DFT results

HSE06 gives MgIrAsO6 in P-31c a sizes of the largest moments within atomic spheres (Ir) of 0.86 μB and a sizes of the largest moments within atomic spheres (O) of 0.17 μB. r²SCAN with HSE06 band edges predicts that Sc on Al's site in ScAlTeO6 in P-31c (in the growth that favours it most) (remark: further charges may be stable) has a formation energy with Fermi level in mid gap of 0.96 eV. r²SCAN + spin-orbit coupling gives Ag2Se3Si in P2_1/c (remark: The undoped crystal's own electrons and holes change the coefficient by 10 μV/K or more up to 10¹⁸ per cm³ at 900 K, and the second set's often at heavier doping and lower temperature too. Those values hang on the gap, and on giving electrons and holes the same relaxation time. r2SCAN usually makes a gap too narrow. HSE06 gives these bands a gap of 1.68 eV) a undoped Seebeck coefficient (best conducting, 600 K) of -768 μV/K, a undoped Seebeck coefficient (second, 600 K) of -743 μV/K and a undoped Seebeck coefficient (third, 600 K) of -840 μV/K. r²SCAN + spin-orbit coupling gives holes in the valence band of monoclinic O7P2Si (remark: The holes are so heavy that they may hop rather than move in bands, which the calculation assumes) a highest power factor over relaxation time (300 K) of 11 ×10¹⁰ W/(m K² s).